First-principles data

diffusion Monte Carlo on cohesion (with LDA's fixed nodes, against r2SCAN+rVV10) predicts that CFC-12 (Fdd2, no. 43) has a DMC correction to the cohesive energy of -0.11 eV per atom.

r²SCAN predicts that lithium ruthenate (C2/m, no. 12) has a calculated density of 5.18 g/cm³, an E_compound − E_competing phases of -7 meV/atom, an E_coh per atom of 4.71 eV per atom and a N(E_F) of 0.02 per eV per atom.

PBEsol+DMFT at 600 K with a fixed double counting, paramagnetic predicts that Fe₂CoSn (F-43m, no. 216) has an energy gap from paramagnetic DMFT of 0.0 eV, a largest single-axis instantaneous local moment from dynamical mean-field theory of 2.75 μB and a local magnetic moment at long times in dynamical mean-field theory of 2.55 μB.

r²SCAN gives Rb₄As₂S₅(1 0 0) (Cc, no. 9) (another cut) a surface energy of 0.25 J/m².

r²SCAN gives Ti₃TaIn₂C₂ (P3m1, no. 156) a formation enthalpy of -0.73 eV per atom.

r²SCAN gives Li₃CuV₄O₁₂(0 1 0) (C2, no. 5) a surface energy of 0.52 J/m².

r2SCAN with spin-orbit coupling in second variation gives CrO(PO₄) (P4/n, no. 85) (remark: hardly tested for such a crystal) a r2SCAN orbital moment on the atom with the largest magnetic moment of -0.010 μB.

r²SCAN predicts that the (211) surface of rock-salt MnTe (Fm-3m) (remark: perhaps lowered by a distortion) has a surface energy of 0.39 J/m².

r²SCAN predicts that Ho2NiSi (Amm2) (remark: 4f moments left out) has a magnetization M of 0.00 Bohr magnetons per atom.

r2SCAN+rVV10 gives silicon ditelluride(1 1 0) (Ibam, no. 72) an ionization potential of 5.18 eV.

r²SCAN gives the (221) surface of Ti3Sn (Pm-3m) a surface energy of 1.67 J/m².

AFQMC on cohesion (with the RPA's size correction) gives scheelite-type barium molybdate (I4₁/a, no. 88) an auxiliary-field QMC cohesive energy E_coh of 5.906 eV per atom and a correlation share of E_coh of 49 %.